Calculated properties

Calculations on a Mo_{i} center in luzonite Ga3AlAs4 (an ordered alloy) with DD-RSH-CAM yield a distance from the Mo atom to its nearest neighbour, Al (charge +2) of 2.61 Å, a distance from the Mo atom to its nearest neighbour, Al (charge +1) of 2.59 Å and a distance from the Mo atom to its nearest neighbour, Ga (charge 0) of 2.56 Å.